First-principles data

Formula	Symmetry	System	Theory	Remark	Franck–Condon energy E_FC in final charge state +1, from the ground-state geometry of initial charge state 0 [eV]	S_HR in charge state +1, from the geometry of charge state 0	Effective phonon energy ħΩ in charge state +1, along the +1/0 configuration coordinate [meV]	Effective phonon energy ħΩ in charge state 0, along the +1/0 configuration coordinate [meV]	FWHM at 0 K of the luminescence from hole capture by a centre of charge 0 [eV]
HfO2	Pca21	substitutional F impurity at the O site, on the O site with 3 Hf neighbours at a mean 2.10 Å, net spin 0 μB at charge +1 and 1 μB at charge 0	HISS	one charge is never the lowest (negative U); such values missed their lab check	1.40	38	32	30	0.59